Simulation summary

ZrIrBe [Pnma] by r²SCAN => E_form -0.79 eV atom⁻¹
cubic perovskite CaNiH₃, element: Ni by r2SCAN, harmonic => r2SCAN wavenumber of the lowest Γ-point optical phonon (negative when imaginary) 197 cm-1, max. phonon frequency at q = 0 (r2SCAN, without NAC) 1179 cm-1, softest cell-doubling zone-boundary phonon in r2SCAN (imaginary frequencies given as negative) 136 cm-1, max. imag. phonon freq. (r2SCAN, listed as negative, 0 if none) 0 cm-1, r²SCAN maximum phonon frequency ω_max 1271 cm-1, r²SCAN mean phonon frequency 649 cm-1